DFT results

At the r²SCAN+rVV10 level, a top Zr atom (originally bonded to 6 O) carrying 2 HCOO (the surface has 2 H on its O atoms) on unmodified (-111) face of monoclinic-phase ZrO2 (1.33 nm² supercell) (remark: a state may be metastable) shows a Bader charge of the Zr atom of 2.70 e, a total Bader charge of the ligands of -1.52 e, an outward displacement of the Zr atom of 0.00 Å, a length of the Zr atom's shortest bond to the surface of 2.07 Å and a number of the Zr atom's remaining bonds to the surface of 5.